According to r2SCAN+U, ZnNiMnF6 [P42nm] has a computed least direct gap of 3.42 eV.
According to HSE06 hybrid DFT, Ge2O3F2 [C2/c, monoclinic] has a computed least direct gap of 3.70 eV and a computed band gap with spin-orbit coupling of 3.69 eV.
According to HSE06 hybrid DFT, CaCdSi [F-43m] has a computed least direct gap of 1.50 eV.
At the HSE06 hybrid DFT level, spinel In2MnO4 shows a computed least direct gap of 2.34 eV and a computed band gap with spin-orbit coupling of 2.34 eV.
According to HSE06 hybrid DFT, MoNb2O8 [Cm, monoclinic] has a computed least direct gap of 3.44 eV.
According to HSE06+D3, CdGa2SnP4 [Pc] has a computed least direct gap of 1.69 eV, a computed band gap with spin-orbit coupling of 1.67 eV, a density of 4.68 g/cm³ and an energy above competing phases of 21 meV/atom.
At the HSE06 hybrid DFT level, HoS2 [P-1] (remark: 4f levels left out) shows a computed least direct gap of 3.25 eV.
At the HSE06 hybrid DFT level, C10H8B2F2 [P-1, triclinic] shows a computed least direct gap of 2.05 eV.
At the HSE06 hybrid DFT level, MgHg3S4 [I-42m] shows a computed least direct gap of 1.37 eV.
At the HSE06 hybrid DFT level, KAcS2 [I41/amd] shows a computed least direct gap of 3.50 eV and a computed band gap with spin-orbit coupling of 3.42 eV.
At the HSE06 hybrid DFT level, Zr7Sr2O16 [R-3, rhombohedral] shows a computed least direct gap of 5.83 eV and a computed band gap with spin-orbit coupling of 5.67 eV.
According to HSE06 hybrid DFT, thionyl difluoride [Pmn21, orthorhombic] has a computed least direct gap of 7.13 eV.
At the HSE06 hybrid DFT level, CdSb2 [I4122, tetragonal] shows a computed least direct gap of 0.75 eV.
According to r2SCANh, Tl6TeO12 [R-3, rhombohedral] has a computed least direct gap of 0.75 eV, a computed band gap with spin-orbit coupling of 0.75 eV, a density of 10.06 g/cm³ and an energy above competing phases of -26 meV/atom.
According to HSE06+D3, Cd2AsI [I-42d, tetragonal] has a computed least direct gap of 1.56 eV, a computed band gap with spin-orbit coupling of 1.39 eV, a density of 5.47 g/cm³ and an energy above competing phases of 28 meV/atom.
According to r2SCAN+rVV10, Bi2SnCuCo3Zr3 [P3m1, trigonal] has a computed least direct gap of 0.75 eV.